First-principles data

Q: What does DFT (r2SCAN) give for Sc2TiZnN (#123)?
A: The atomic volume is 16 Å3/atom.